Calculated properties

crystal & symmetry & measured & functional & result \\
\hline
MnAu & P4/mmm & - & DFT (r2SCAN) & magnitude of the Mn spin magnetic moment with spin-orbit coupling 4.20 μ_B \\
Fe$_{3}$NiRh$_{12}$ & P4/mmm, tetragonal & - & DFT (r2SCAN) & plasma energy ħω_p 4.27 eV; root mean square (RMS) electron velocity on the Fermi surface 3.22 ×10⁵ m/s; interconnect figure of merit ρλ 9.67 ×10⁻¹⁶ Ω m²; lowest Drude plasma frequency 3.59 eV; largest intraband plasma frequency 4.57 eV; product of bulk resistivity and mean free path (ρ$_{0λ}$) along the optimal axis 8.57 ×10⁻¹⁶ Ω m² \\
ZnGa$_{6}$Al & Amm2, orthorhombic & - & DFT (r2SCAN) & CIE L* 93; CIE a* -1; colour coordinate b* -2; chroma C* 2 \\
ZrFe$_{2}$BC & Cmcm, orthorhombic & - & DFT (r2SCAN) & average atomic basin volume of zirconium from Bader analysis 11.9 Å³; average atomic basin volume of iron from Bader analysis 10.4 Å³; average atomic basin volume of boron from Bader analysis 10.6 Å³; average atomic basin volume of carbon from Bader analysis 11.6 Å³ \\
Y$_{2}$IrZn & Fm$\bar{3}$m, cubic & - & DFT (r2SCAN) & stiffness coefficient c$_{11}$ 150 GPa; stiffness coefficient c$_{12}$ 77.0 GPa; stiffness coefficient c$_{44}$ 42.4 GPa \\
BaCu5Si2 & Immm & - & DFT (r2SCAN) & closest Cu–Si contact distance 2.31 Å; closest Ba–Si contact distance 3.39 Å \\
AsI3F6 & P-1 & - & r2SCAN+rVV10 & electron occupation of the 4s subshell per arsenic atom 0.6; mean energy of the filled arsenic 4s states measured from the valence band edge -11.21 eV; electron occupation of the 4p subshell per arsenic atom 0.9; mean energy of the filled arsenic 4p states measured from the valence band edge -7.46 eV; electron occupation of the 5p subshell per iodine atom 4.6; mean energy of the filled iodine 5p states measured from the valence band edge -2.08 eV \\
RbLaUS4 & Imma & - & r2SCAN+rVV10 & density of states effective mass for electrons 4.8 m0; effective density of states for electrons at T = 300 K 2.7e+20 cm^-3; energy separation to the next conduction band of the same spin 0.00 eV; hole effective mass m$_{h}$* 4.0 m0; DOS effective mass m*$_{DOS}$ (holes) 5.3 m0; N$_{V}$ (300 K) 3.1e+20 cm^-3 \\
MnScAlS4 & Imma & - & r2SCAN shifted to the HSE06 gap & theoretical blueshift of the absorption onset from the bandgap 1.10 eV; energy at which direct absorption first reaches 10 per micrometre 3.15 eV; optical absorption coefficient for vertical transitions at a wavelength of 589 nm 0.30 per μm; ideal solar cell efficiency for a 0.5 μm thick absorber with direct absorption only 10.2 % \\
Y8CuSe7 & Fm-3m & - & DFT (r2SCAN) & optical dielectric constant (real part, 633 nm) -2.8; Im(ε) at 633 nm 4.7 \\
CoPuO$_{4}$(OH)$_{2}$ & P$\bar{1}$, triclinic & - & r2SCAN+U shifted to the HSE06 gap & refractive index at 589 nm for light polarized at 56° to a 2.23; index of refraction at 589 nm for light polarized 10° from the c-axis 2.66; RI at 589 nm (vibration direction 32° from b) 2.69 \\
Y$_{2}$NiZn$_{2}$ & C2/m, monoclinic & - & DFT (r2SCAN) & main component V$_{zz}$ of the EFG tensor at Ni -3.17 ×10²¹ V/m²; electric field gradient asymmetry η at the nickel nucleus 0.20; magnitude of the Ni quadrupole coupling constant 12.4 MHz; highest-frequency Ni NQR line 6.26 MHz \\
VPt$_{6}$Zn & P4/mmm, tetragonal & - & r2SCAN + spin-orbit coupling & orbital contribution to the V magnetic moment with spins oriented along the c axis 0.070 μ_B; orbital magnetic moment of vanadium with spins along the a axis 0.057 μ_B \\
Sb2O3 & C2/m & Sb2O3 (phase not stated): band gap = 4.2 eV & hybrid DFT (HSE06) & theoretical energy band gap 2.6 eV \\
Ti$_{2}$Ir$_{5}$GaB$_{2}$ & P4/mbm, tetragonal & - & DFT (r2SCAN) & magnitude of the Ga quadrupole coupling constant 11.3 MHz; highest-frequency Ga NQR line 5.64 MHz; main component V$_{zz}$ of the EFG tensor at B -0.43 ×10²¹ V/m²; electric field gradient asymmetry η at the boron nucleus 0.53; magnitude of the B quadrupole coupling constant 0.424 MHz; highest-frequency B NQR line 0.222 MHz \\
Y$_{2}$SnSb & Cmcm, orthorhombic & - & r2SCAN+rVV10 & optical dielectric constant (real part, 633 nm) 9.7; Im(ε) at 633 nm 14 \\
Pd$_{12}$Au$_{6}$Al & R$\bar{3}$, rhombohedral & - & DFT (r2SCAN) & average atomic basin volume of palladium from Bader analysis 15.6 Å³; average atomic basin volume of gold from Bader analysis 17.1 Å³; average atomic basin volume of aluminum from Bader analysis 7.3 Å³ \\
CoAl$_{6}$ & Cmcm, orthorhombic & - & DFT (r2SCAN) & average atomic basin volume of cobalt from Bader analysis 29.8 Å³; average atomic basin volume of aluminum from Bader analysis 12.1 Å³ \\
SbCl4F & I-4 & - & r2SCAN+rVV10 & electron occupation of the 5s subshell per antimony atom 1.2; mean energy of the filled antimony 5s states measured from the valence band edge -10.14 eV; electron occupation of the 5p subshell per antimony atom 1.3; mean energy of the filled antimony 5p states measured from the valence band edge -4.04 eV; electron occupation of the 3p subshell per chlorine atom 5.3; mean energy of the filled chlorine 3p states measured from the valence band edge -1.20 eV \\
BaCr(PO4)2 & C2/m & - & r2SCAN+U & main component V$_{zz}$ of the EFG tensor at Ba -12.4 ×10²¹ V/m²; electric field gradient asymmetry η at the barium nucleus 0.22; magnitude of the Ba quadrupole coupling constant 71.0 MHz; highest-frequency Ba NQR line 35.8 MHz; main component V$_{zz}$ of the EFG tensor at Cr 6.33 ×10²¹ V/m²; electric field gradient asymmetry η at the chromium nucleus 0.93 \\
Cs3Fe2Cl9 & P-3m1 & - & r2SCAN+U+rVV10 & shear modulus 12.9 GPa; elastic modulus (E) 32.2 GPa; Poisson ratio 0.25; ρ 3.58 g/cm3; bulk modulus 21.3 GPa; A$_{U}$ 0.44 \\
C$_{14}$H$_{16}$Cl$_{2}$PtS$_{2}$ & P$\bar{1}$, triclinic & - & r2SCAN+rVV10 & theoretical lowest direct bandgap 2.80 eV; theoretical band gap including spin-orbit coupling 2.64 eV \\
Ba$_{2}$RhO$_{4}$ & I4$_{1}$/acd, tetragonal & - & DFT (r2SCAN) & magnetic moment 0.1 μB/atom \\
La2NiPtSi4 & Amm2 & - & DFT (r2SCAN) & plasma energy ħω_p 3.42 eV; root mean square (RMS) electron velocity on the Fermi surface 4.04 ×10⁵ m/s; interconnect figure of merit ρλ 18.8 ×10⁻¹⁶ Ω m²; lowest Drude plasma frequency 3.27 eV; largest intraband plasma frequency 3.52 eV; product of bulk resistivity and mean free path (ρ$_{0λ}$) along the optimal axis 16.6 ×10⁻¹⁶ Ω m² \\